First-principles data

MgCd3Te4 in P-4m2, on the lattice of MgZn3Te4 | LDA | effective mass of electrons 0.11 mₑ